Simulation summary

When an ordered monolayer of the carboxylic acid C13H26O2 (R-COOH → RCOO* + H*, R = dodecyl, H* on a surface anion) on bare α-Al2O3(0001) (3.41 molecules per nm², 2 per cell) is calculated with r2SCAN+rVV10 on rev-vdW-DF2 geometries (remark: not checked against measurements), the reaction energy per molecule (from the uncoated surface and the gas, negative if favourable) is -3.31 eV.
We ran BEEF-vdW on rev-vdW-DF2 geometries on an ordered monolayer of the carboxylic acid C7H6O2 (R-COOH → RCOO* + ½ H2, R = phenyl) on Cu(111) (clean surface) (molecular coverage 5.21 nm⁻², 2 per periodic cell) (remark: not checked against measurements) and found that its reaction energy per molecule (from the uncoated surface and the gas, negative if favourable) is -0.39 eV and its work function of the uncoated surface is 4.99 eV.
When an ordered monolayer of the carboxylic acid C7H6O2 (R-COOH → RCOO* + ½ H2, R = phenyl) on W(110) (clean surface) (molecular coverage 3.54 nm⁻², 1 per periodic cell) is calculated with BEEF-vdW on rev-vdW-DF2 geometries (remark: not checked against measurements; a carboxylate has bent over, and binds through its carbon too), the reaction energy per molecule (from the uncoated surface and the gas, negative if favourable) is -1.92 eV.
We ran BEEF-vdW on rev-vdW-DF2 geometries on an ordered monolayer of the thiol C18H38S (R-SH → RS* + H*, R = octadecyl, H* on a surface anion) on bare AlN(10-10) (2.59 molecules per nm², 2 per cell) (remark: not checked against measurements) and found that its reaction energy per molecule (from the uncoated surface and the gas, negative if favourable) is -3.99 eV.
When an ordered monolayer of the phosphonic acid C18H39O3P (R-PO(OH)2 → RPO3H* + H*, R = octadecyl, H* on a surface anion) on bare anatase TiO2(101) (5.17 molecules per nm², 2 per cell) is calculated with r2SCAN+rVV10 on rev-vdW-DF2 geometries (remark: not checked against measurements; protons moved, so the layer isn't quite the equation's product), the reaction energy per molecule (from the uncoated surface and the gas, negative if favourable) is -3.57 eV.
When an ordered monolayer of the phosphonic acid C2H7O3P (R-PO(OH)2 → RPO3H* + H*, R = ethyl, H* on a surface anion) on bare monoclinic WO$_{3}$(001) substrate (molecular coverage 1.84 nm⁻², 1 per periodic cell) is calculated with r2SCAN+rVV10 on rev-vdW-DF2 geometries (remark: not checked against measurements; protons moved, so the layer isn't quite the equation's product), the reaction energy per molecule (from the uncoated surface and the gas, negative if favourable) is -2.26 eV.
When an ordered monolayer of the sulfonic acid C6H6O3S (R-SO3H → RSO3* + H*, R = phenyl, H* on a surface anion) on pristine Cu$_{2}$O(111) (molecular coverage 4.84 nm⁻², 3 per periodic cell) is calculated with optB88-vdW on rev-vdW-DF2 geometries (remark: not checked against measurements; a non-stoichiometric surface may be more stable; not every molecule is bonded to the surface; protons moved, so the layer isn't quite the equation's product; includes a rearrangement of the surface), the reaction energy per molecule (from the uncoated surface and the gas, negative if favourable) is -2.05 eV.
We ran BEEF-vdW on rev-vdW-DF2 geometries on an ordered monolayer of the thiol C12H26S (R-SH → RS* + H*, R = dodecyl, H* on a surface anion) on bare wurtzite ZnO(10-10) (3.98 molecules per nm², 2 per cell) (remark: not checked against measurements) and found that its reaction energy per molecule (from the uncoated surface and the gas, negative if favourable) is -2.35 eV.
We ran rev-vdW-DF2 on an ordered monolayer of the aminosilane C8H21NSi (O-H* + R-SiMe2(NMe2) → O-SiMe2R* + HNMe2, R = butyl) on α-quartz SiO2(0001) with 9.7 geminal silanols per nm² (1.95 molecules per nm², 2 per cell) (remark: not checked against measurements) and found that its reaction energy per molecule (from the uncoated surface and the gas, negative if favourable) is -0.81 eV and its reaction energy per area (from the uncoated surface and the gas, negative if favourable) is -1.6 eV/nm².
When an ordered monolayer of the sulfonic acid C8H18O3S (R-SO3H → RSO3* + H*, R = octyl, H* on a surface anion) on bare monoclinic HfO$_{2}$(001) substrate (molecular coverage 3.79 nm⁻², 1 per periodic cell) is calculated with rev-vdW-DF2 (remark: not checked against measurements), the reaction energy per molecule (from the uncoated surface and the gas, negative if favourable) is -3.44 eV and the reaction energy per area (from the uncoated surface and the gas, negative if favourable) is -13.0 eV/nm².
We ran rev-vdW-DF2 on an ordered monolayer of the carboxylic acid C13H26O2 (R-COOH → RCOO* + ½ H2, R = dodecyl) on bare Mo(110) (3.58 molecules per nm², 1 per cell) (remark: not checked against measurements; a carboxylate has bent over, and binds through its carbon too) and found that its reaction energy per molecule (from the uncoated surface and the gas, negative if favourable) is -3.33 eV and its reaction energy per area (from the uncoated surface and the gas, negative if favourable) is -11.9 eV/nm².
When an ordered monolayer of the thiol C18H38S (R-SH → RS* + H*, R = octadecyl, H* on a surface anion) on bare monoclinic ZrO2(-111) (2.25 molecules per nm², 1 per cell) is calculated with rev-vdW-DF2 (remark: not checked against measurements), the reaction energy per molecule (from the uncoated surface and the gas, negative if favourable) is -2.87 eV and the reaction energy per area (from the uncoated surface and the gas, negative if favourable) is -6.5 eV/nm².